Calculated properties

Crystal, Space group, Case, Theory, Remark, Result
N2O(a) → N2(a) + O(a) on the Mo(110) surface with a preadsorbed chlorine density of 8.9 atoms/nm², -, cell cross-section 1.12 nm^2, harmonic transition-state theory on RPBE//rev-vdW-DF2, "the barrier may be far too high, as the path may not begin at the reactant's lowest pose; the layer rearranges into a higher form than its reference, and a lower one may exist", "log10(sr) at 300 °C, with sr the reactive sticking coefficient without blocking by the layer -12.2"
cleavage of the Si-N bond in Si(OH)3-NHSiH3 (a Si3N4 model cluster) by aqueous F⁻, -, "2 additional explicit water molecules, 1 M etchant, associative mechanism", ωB97M-V/C-PCM//B3LYP-D4, this method missed its lab check; the change with temperature is unreliable; ωB97M-V's Si-N barriers are far below those from measured etch rates, lg(k/s⁻¹) per bond from Eyring theory at 80 °C and c(etchant) = 1 mol/L 3.6
GeSe glass, -, "reaction Ge-Ge + HCl → Ge-Cl + H-Ge of one molecule with one Ge-Ge bond, d(Ge–Ge) = 2.5 Å for a single typical bond, attacked Ge: 3 Se, 1 Ge, leaving Ge: 4 Ge at 82/107/112° to the bond", r2SCAN on r2SCAN+rVV10 geometries, the same calculation in r2SCAN+rVV10 missed its lab check on reaction energies; a learned potential made the glass, E(product) − E(empty glass) − E(free molecule) 0.38 eV
TaAl3 (tantalum trialuminide), I4/mmm, "D0₂₂ structure, uniaxial compression along [110], other stresses relaxed", GGA-PBEsol, past the first instability in r2SCAN, σ_true (compression positive) at compressive strain ε = 26% 265.0 GPa; σ_true (compression positive) at compressive strain ε = 28% 313.7 GPa; σ_true (compression positive) at compressive strain ε = 30% 367.0 GPa
HfZrO4 (hafnium zirconate), Pc, "(N_O–W_Hf) defect complex, polar orthorhombic phase, Hf and Zr in alternate (001) planes, charge -1, spin 1, on the O site with 2 Hf and 2 Zr at a mean 2.19 Å, about C1 symmetry, nucleus: W with 1 N at 2.05 Å and 6 O at 2.06 to 2.30 Å, part of the defect and with the most spin", HSE, "transition-metal guests' couplings missed their lab check; the orbital term is left out, and may be large; the isotropic part lacks core polarization; in a test radical the isotropic part was over 25% off the all-electron value", ¹⁸³W anisotropic HFCC (A∥ − A_iso)/2 8.73 MHz
one S atom on free-standing graphene with a 55-77 Stone-Wales defect, -, TS geometry for crossing the membrane, HSE06-D3(BJ) on r2SCAN+rVV10 geometries, bonds of the sheet break open; the atom heals the defect, "magnitude of the largest atomic moment opposing the main one, in its PAW sphere 0.42 Bohr magnetons; μ_max (PAW sphere) 0.51 Bohr magnetons"
"Si0.5Ge0.5(100)-(2×1), with one Cl on each dimer atom", -, "etch step (*Si)GeCl3 → *SiCl + GeCl2(g) (GeCl2 leaving; once the site has reacted with 2 Cl2), at the Ge that starts bonded to Cl at 2.18, Cl at 2.18, Cl at 2.20, Cl at 2.77 and Si at 2.53 Å, whose 2.18 Å bond breaks, whose 2.53 Å bond breaks, 1.22 nm² cell", RPBE//r2SCAN+rVV10, r2SCAN+rVV10 missed its lab check on barriers; a lower path may exist; includes the strain of a crowded layer; one random arrangement of the alloy, E_act 0.30 eV
"bare, unpassivated (110) RuAl", -, "Ru atom (bonded to 4 C, and to 2 Ru and 2 Al of the surface) of intact adsorbed (benzene)(1,3-cyclohexadiene)ruthenium, surface coverage 1.00 nm⁻²", PBEsol ΔSCF on r2SCAN+rVV10 geometries, "its lab check passed, but had no case like this; partly dissociated, with a bond stretched by over 18%; at best metastable, as a reacted form is lower; less sure for a transition metal in a compound", Ru 3d5/2 binding energy shift relative to the substrate peak 0.75 eV